Within r²SCAN+rVV10, the reaction O-Sb(OEt)2* + H2O → O-Sb(OH)(OEt)* + EtOH (co-reactant's ligand exchange; following O-H* + Sb(OEt)3 → O-Sb(OEt)2* + EtOH; the grafted Sb is bonded to one O of the surface) on hydroxylated α-cristobalite SiO2(101) with 4.9 single silanols per nm² (surface cell area 1.63 nm²) is found to have a Bader charge of the reacting Sb atom at the transition state of 1.99 e and a Bader charge of the reacting H atom at the transition state of 0.64 e.